Calculations on Ba2IrCu [Amm2] with DFT (PBEsol) yield a bulk modulus B0 of 35 GPa.
With DFT (PBEsol), we obtain for Sr2Cu [I4/mmm] a bulk modulus B0 of 21 GPa.
Calculations on V5Mo2 [R-3m] with PET-OMat-S (machine-learned potential) yield a bulk modulus B0 of 193 GPa.
With MACE-MPA-0 (machine-learned potential), we obtain for CaLaCoCu [Amm2] a bulk modulus B0 of 43 GPa.
Calculations on RbNa2TeF [P4/mmm] with SevenNet-0 (machine-learned potential) yield a bulk modulus B0 of 25 GPa.
Calculations on B19 VPt with DFT (PBEsol) yield a bulk modulus B0 of 268 GPa.
With DFT (PBEsol), we obtain for Ge4Sn2S4TeSe [Cm] a bulk modulus B0 of 47 GPa.
With PET-OMat-S (machine-learned potential), we obtain for Mo2Rh3Ni [P-6m2] a bulk modulus B0 of 226 GPa.
With PET-OMat-S (machine-learned potential), we obtain for LaNiBi [F-43m] a bulk modulus B0 of 67 GPa.
Calculations on Cs2MgC2O6 [R-3m] with PET-OMAD-S+D3(BJ) (machine-learned potential) (remark: doubtful: it relaxed to a cell whose proportions differ from the given one's by over 8%) yield a bulk modulus B0 of 46 GPa.
With DFT (PBEsol), we obtain for Lu2Y2GaN5 [R-3m] a bulk modulus B0 of 182 GPa.
With PET-OMAD-S (machine-learned potential), we obtain for ZrAu2Ga [I4/mmm] a bulk modulus B0 of 132 GPa.
With DFT (PBEsol), we obtain for ordered Ba0.5Sr0.5InN [Imma] a bulk modulus B0 of 58 GPa.
With DFT (PBEsol), we obtain for TaCuGeSi [P4/nmm] a bulk modulus B0 of 172 GPa.
With DFT (PBEsol), we obtain for TiCo2Pt [P4/mmm] a bulk modulus B0 of 161 GPa.
With PET-OMat-S+D3(BJ) (machine-learned potential), we obtain for Ga2TeS [R3m] a bulk modulus B0 of 28 GPa.